Formula & Symmetry & Theory & Calculated minimum direct band gap [eV] \\
\hline
Br$_2$Hg$_3$O$_2$Pt & C2/c, No. 15 & HSE06 hybrid DFT & 1.74 \\